A (100) thin film of aluminium antimonide (AlSb) (≈14 Å thick, Sb → As substitution at the outermost Sb sites) was studied in r2SCAN+rVV10 (remark: doubtful), where its N(E) within ~0.2 eV of EF equals 0.395 states/eV per atom.
Within r²SCAN, S incorporated on the Te sublattice in Zn4TeSe3 (space group P-43m) (sublattice concentration 1/4) is found to have an a-axis lattice constant of 5.732 angstrom, an average distance from the impurity site to the 4 nearest atoms of 2.353 angstrom and a volume change per atom of -2.461 %.
Within GGA-PBE, a neutral Mg vacancy in KMgAs (space group Pmmn) (under -3% of biaxial strain in the (100) plane (on the ordered crystal's own axes), 24-atom cell) (remark: doubtful: the moment doesn't fit the electron count, so bands are partly filled on this k-mesh) is found to have a total spin magnetic moment of the cell of 1.767 μB and a largest local spin magnetic moment μ_spin of 0.173 μB.
the AgCo(11-20) surface (space group R-3m) (t_film = 4.0 Å) was studied in GGA-PBE (remark: doubtful: it includes the strain energy of another functional's geometry), where its surface energy per unit area equals 1.44 J m⁻².